Formula & Space group & Case & Functional & Remark & Result \\
\hline
Sr2(CN2)Cl2 & C2/m & interstitial N & r²SCAN with HSE06 band edges & - & no. of unpaired electrons for defect charge +1 0.00; no. of unpaired electrons for defect charge 0 1; no. of unpaired electrons for defect charge -1 0.00; no. of unpaired electrons for defect charge -2 1 \\
high-temperature GeSe$_2$ & - & Sb atom occupying a Ge lattice site, crystallographic site 4e at (0.16, 0.5, 0.3), synthesis conditions most favoring the defect & r²SCAN+rVV10 with HSE06 band edges & - & formation energy with the Fermi level at midgap 0.95 eV \\
rhombohedral Sb$_2$Te$_2$S & #166 & N atom occupying a S lattice site, growth conditions giving the lowest defect formation energy & r²SCAN+rVV10 with HSE06 band edges & - & formation energy with the Fermi level at midgap 2.56 eV \\
θ-CuAl2 & I4/mcm & dilute Y solute & r2SCAN & it replaces Al & E$_{sol}$ at the solubility limit 1.70 eV; volume change ΔV 15.3 Å³ per solute atom \\
monoclinic hafnium zirconium oxide (HfZrO$_4$) & #7 & La atom occupying a Hf lattice site, ordered alloy & PBE0 & the host may rearrange around La_Hf(+1) & ε(0/+) − E$_v$ 0.98 eV \\
C6H3B3F9K3 & P-1 & (011) surface, ending in F over F, half a plane of K, BF, H and F, from the bulk band edges & HSE06 & - & conduction band minimum below the vacuum level 1.53 eV \\
Ca4As3 & Pbam & O on As's site, site 4g at 0.14 0.86 0, in the growth that favours it most & r²SCAN+rVV10 with HSE06 band edges & further charges may be stable & defect formation energy ΔH$_D$,q (q = +1, E$_F$ = E$_V$) 1.40 eV; defect formation energy ΔH$_D$,q (q = 0, E$_F$ = E$_V$) 2.31 eV; defect formation energy ΔH$_D$,q (q = -1, E$_F$ = E$_V$) 3.65 eV \\
tetragonal CdCu$_2$SiSe$_4$ (102) surface & #121 & terminated by Se over Cu$_2$CdSiSe$_2$, from the bulk band edges & r2SCAN & - & VBM depth below vacuum 5.23 eV \\
orthorhombic Cd$_2$GeP$_4$ & #62 & P vacancy, Wyckoff site 4c, atomic coordinates 0.1, 0.25, 0.96 & r²SCAN with HSE06 band edges & - & ZPL (h⁺ capture at q = -1) 0.67 eV; relaxation energy for hole capture in charge state -1 0.15 eV; average phonon energy ⟨ħω⟩ for hole trapping at a defect of charge -1 20 meV; classical barrier ΔE$_b$ for non-radiative hole capture in the -1 charge state 0.46 eV; free-to-bound emission peak (radiative hole capture, initial q = -1) 0.53 eV; PL band width W(300 K) for hole capture by the -1 state 0.21 eV \\
Cs2RbLuCl6 & Fm-3m & - & r²SCAN+rVV10 & - & theoretical direct band gap 5.75 eV \\
monoclinic MoTmO$_4$F & #12 & F-on-O antisite, 4i position, fractional coordinates 0.26, 0, 0.45 & r²SCAN with HSE06 band edges & further charges may be stable & PL band width W(300 K) for hole capture by the 0 state 0.77 eV \\
monoclinic CsOH·3H$_2$O & #14 & Ca atom occupying a Cs lattice site & HSE06 & - & ε(0/+) − E$_v$ 6.01 eV; E$_c$ − ε(0/+) 0.50 eV \\